HfWVC3 (space group P-3m1), P-3m1 order with 33% unlike pairs; PET-OMat-S (machine-learned potential); ΔH_f -0.43 eV per atom
In2GaSb2As (space group Imm2); GGA-PBEsol; ΔH_f -0.11 eV per atom
KBiHf2O6 (space group Fm-3m); r²SCAN (remark: doubtful: it includes the strain energy of another functional's geometry); ΔH_f -2.81 eV per atom
K2Pd3Se4 (space group Fddd, no. 70); AM05 (remark: doubtful: it includes the strain energy of another functional's geometry); ΔH_f -0.71 eV per atom
TiTaCo6 (space group P4/mmm, no. 123); GGA-PBE; ΔH_f -0.24 eV per atom
Hf2TiNbO8 (space group P2/m, no. 10); GGA-PBE; ΔH_f -3.14 eV per atom
Ga3AlAs2Bi2 (space group P3m1); PET-MAD-S 1.6 (machine-learned potential); ΔH_f -0.19 eV per atom
TlScS2 (space group P63/mmc); GGA-PBEsol; ΔH_f -1.42 eV per atom
Cd4HgS5 (space group P3m1, no. 156); GGA-PBEsol; ΔH_f -0.53 eV per atom
BiTaS4 (space group Cmmm, no. 65); AM05; ΔH_f -0.49 eV per atom
SrPdZnGe2 (space group I-4m2, no. 119); PET-OMat-S (machine-learned potential); ΔH_f -0.55 eV per atom
NbW3S8 (space group P63/mmc, no. 194); MACE-MPA-0 (machine-learned potential) (remark: doubtful: it includes the strain energy of another functional's geometry); ΔH_f -0.82 eV per atom
Nb4CrN5 (space group R-3m); AM05 (remark: doubtful: it includes the strain energy of another functional's geometry); ΔH_f -1.14 eV per atom
In2GaAl3N3As3 (space group Cm, no. 8); GGA-PBEsol; ΔH_f -0.28 eV per atom
Ta3Te4 (space group P63/m, no. 176); r²SCAN; ΔH_f -0.34 eV per atom
NbCrCSi (space group Pmm2, no. 25); GGA-PBE; ΔH_f 0.00 eV per atom